First-principles data

r²SCAN on a learned potential's paths gives migration of the oxygen vacancy in orthorhombic SrCuO2 (ion charge: -2, path: the easiest) an Em of 1.32 eV.
r²SCAN with HSE06 band edges gives a vacancy on the vanadium sublattice (v_{V}) in brannerite-type zinc metavanadate (growth conditions giving the lowest defect formation energy) (remark: further charges may be stable) a formation energy (EF = Eg/2) of 5.15 eV.
r²SCAN with HSE06 band edges gives sulfur incorporated on the phosphorus sublattice (S_{P}) in 2-manganese tetraphosphide (most favourable growth environment for this defect, position 2i, (x, y, z) = (0.24, 0.83, 0.12)) a formation energy (EF = Eg/2) of 1.02 eV.
r2SCAN meta-GGA gives the (100) surface of Mg8Ga (I4/mmm) (ending in Mg2Ga over 2 Mg and, on the other side, ending in 2 Mg over Mg) a mean specific surface energy of 0.79 J m-2 and a directionally averaged mean tensile surface stress f of 0.8 N/m.
r²SCAN with HSE06 band edges gives interstitial Cu in cerussite (PbCO3) (Pnma) a number of unpaired electrons (q = +3) of 0.00, a number of unpaired electrons (q = +2) of 1, a number of unpaired electrons (q = +1) of 0.00 and a number of unpaired electrons (q = -1) of 0.00.
r2SCAN meta-GGA gives a random alloy of ZnSi0.875Sn0.125P2 (No. 122) an enthalpy of formation of -0.4 eV atom⁻¹.
r²SCAN on a learned potential's paths gives interstitial silicon (Si_{i}) diffusion in Fe2 Si3 Zr3 (No. 63) (path: the easiest) an Em of 3.02 eV.
r²SCAN+rVV10 with HSE06 band edges predicts that hydrogen in an interstitial position (H_{i}) in rubidium hexachloroplatinate (Rb2PtCl6) (No. 225) has a transition level ε(+/0) measured from the VBM of 1.36 eV and a donor ionization energy (+/0) of 1.79 eV.